According to r2SCAN+rVV10 with HSE06 band edges, interstitial As in Ge4SeS3 (P-1) (an ordered alloy) (remark: a lower state may be missing; a further charge may be stable) has a highest thermodynamically stable charge state of 3 e and a lowest thermodynamically stable charge state of -1 e.

According to HSE, a Ru_i center in Mg3CdTe4 (No. 215) (ordered alloy) (remark: a lower state may be missing; a further charge may be stable; this method missed its lab check) has a highest thermodynamically stable charge state of 2 e and a lowest thermodynamically stable charge state of -1 e.

According to r2SCAN+rVV10 with HSE06 band edges, a Pb_As center in alpha-arsenic(III) selenide (site 4e (3 × Se, mean bond length 2.43 Å)) (remark: a further charge may be stable; this method missed its lab check) has a highest thermodynamically stable charge state of 1 e and a lowest thermodynamically stable charge state of -1 e.

According to HSE, an Ar_i center in zinc-blende ZnS (remark: the carriers may be the host's own; a lower state may be missing; this method missed its lab check) has a highest thermodynamically stable charge state of 2 e and a lowest thermodynamically stable charge state of 0.00 e.

At the r2SCAN with HSE06 band edges level, a Ge_As center in InAl3As4 (No. 215) (ordered alloy) (remark: this method missed its lab check) shows a highest thermodynamically stable charge state of 0.00 e and a lowest thermodynamically stable charge state of -1 e.

According to r2SCAN with HSE06 band edges, a Rh_Ti center in cubic strontium titanium oxide (remark: a further charge may be stable) has a highest thermodynamically stable charge state of 2 e and a lowest thermodynamically stable charge state of -1 e.

According to DD-RSH-CAM, a N_O center in tungstic oxide (No. 14) (site 4e (2 × W, mean bond length 1.97 Å)) (remark: the carriers may be the host's own; a charge may not be stable; this method missed its lab check) has a highest thermodynamically stable charge state of 7 e.

According to r2SCAN+rVV10 with HSE06 band edges, a vanadium-for-arsenic substitution in α-arsenic(III) telluride (4i Wyckoff site, 6 Te neighbours, mean distance 2.87 Å) (remark: a further charge may be stable; this method missed its lab check) has a highest thermodynamically stable charge state of 0.00 e and a lowest thermodynamically stable charge state of -1 e.